compound; space group; case; method; result; experiment
YNiRuIrPdZn; Cm, No. 8; -; r²SCAN; formation energy per atom -0.45 eV per atom; -
PtGaSi2; P-1, No. 2; -; r²SCAN; "ρ 7.69 g/cm^3; energy relative to competing phases 110 meV per atom; E_coh 4.78 eV per atom; density of states at the Fermi level 0.25 per eV per atom"; -
Nb2Fe3Co; R-3m; -; r²SCAN; "ρ 8.38 g/cm^3; energy relative to competing phases 59 meV per atom; E_coh 5.30 eV per atom; density of states at the Fermi level 0.84 per eV per atom"; -
MgCo2O3; Cmcm, No. 63; -; r²SCAN+U; "ρ 5.51 g/cm^3; energy relative to competing phases -1 meV per atom"; -
La15Ge9O; P63mc, No. 186; -; r²SCAN; "ρ 6.27 g/cm^3; energy relative to competing phases 33 meV per atom; E_coh 4.90 eV per atom; density of states at the Fermi level 0.58 per eV per atom"; -
TiAuZnSb; Cm, No. 8; -; r²SCAN+rVV10; mean atomic volume 19.0 A^3/atom; -
Li4Hf2TiS6; P21/m, No. 11; no spin; r²SCAN; "ρ 4.88 g/cm^3; E_coh 4.71 eV per atom; density of states at the Fermi level 0.407 per eV per atom"; -
Re2Ru3Os3Ir4; Amm2; -; r²SCAN; mean atomic volume 14.0 A^3/atom; -
Cr2SnO5; C2/c; -; r²SCAN+U+rVV10; mean atomic volume 10.8 A^3/atom; -
Ni3InN; Pm-3m; (111) surface, no spin; r²SCAN; specific surface energy 1.47 J/m^2; -
Sc2Mn5; I4/mmm; -; r²SCAN; formation energy per atom -0.01 eV per atom; -
ZnCoB2O5; C2/c, No. 15; -; r²SCAN+U; formation energy per atom -2.14 eV per atom; -
LaBN2; P-1, No. 2; -; r²SCAN+rVV10; "G-modulus 63 GPa; elastic modulus 163 GPa"; -
alpha-Bi2O3; -; -; r²SCAN; "G-modulus 30 GPa; elastic modulus 77 GPa"; Bi2O3 (β (tetragonal)): Young's modulus = 90 GPa (490 nm film on fused quartz, (021) oriented, nanoindentation)
(101)-oriented SrPbAs2 surface; I-42d, No. 122; -; r²SCAN+rVV10; specific surface energy 0.28 J/m^2; -
Ba2HF3; Pn-3m; -; r²SCAN; "ρ 4.61 g/cm^3; energy relative to competing phases 10 meV per atom; E_coh 4.80 eV per atom"; -
MnCuZnP2; C2/m, No. 12; -; r²SCAN+rVV10; mean atomic volume 15.8 A^3/atom; -
Li9Al13Cr6O30; P2/m; -; r²SCAN+U; ρ 3.78 g/cm^3; -
CuGa2VN4; I-42m, No. 121; -; r²SCAN; formation energy per atom -0.52 eV per atom; -
Mg2MnSc2V3O2(PO4)4(OH)F; P1, No. 1; -; r²SCAN+U; bulk modulus 79 GPa; -
MnHfTi4N5; P4/nmm, No. 129; double counting: following, bands: pbesol, kelvin: 600; PBEsol+DMFT at 600 K; proportion of states on the magnetic ions at the poorer edge of the DMFT band gap, defined as 0 if the gap is absent or set by a broad band 0.00 %; -
GaAlS3; Cc; -; r²SCAN; bulk modulus 37 GPa; -
ScGa4N5; R3m; -; r²SCAN; "ρ 5.79 g/cm^3; energy relative to competing phases 222 meV per atom; E_coh 4.67 eV per atom"; -
Co4Rh5Pt; C2221, No. 20; -; r²SCAN; bulk modulus 242 GPa; -